Simulation summary

An Au atom occupying a Hg lattice site (10-fold site) in Ba3 Hg10 In1 in C2/m, No. 12 (1 in 20) was studied in BEEF-vdW, where its electronic density of states near the Fermi level (within about 0.4 eV) equals 0.528 states/eV per atom.
A neutral Ar interstitial in Ag8 Sn1 Sr3 in Cm, No. 8 (36-atom cell) was studied in r²SCAN, where its electronic density of states near the Fermi level (within about 0.4 eV) equals 0.382 states/eV per atom.